Calculated properties

Calculations on Zr₂Ti₂CN₃ (space group R3m, no. 160) with DFT-r2SCAN yield a calculated band-gap energy of 0.00 eV.

Calculations on Al₂BiSb (space group P-4m2, no. 115) with HSE06@PBE yield a calculated band-gap energy of 0.93 eV.

Calculations on Cd3MnTe4 (space group Pmm2) (+3% biaxial strain in the (001) plane) with DFT-PBEsol yield a calculated band-gap energy of 0.72 eV.

With HSE06@PBE, we obtain for In2AlP3 (space group P3m1) (+2% biaxial strain in the (11-20) plane) a calculated band-gap energy of 1.42 eV.